First-principles data

| compound | symmetry | case | method | total (electronic + ionic) dielectric constant |
|---|---|---|---|---|
| CsRb2BiF6 | R3 | +1% biaxial strain in the (0001) plane | DFT-PBEsol | 7.1 |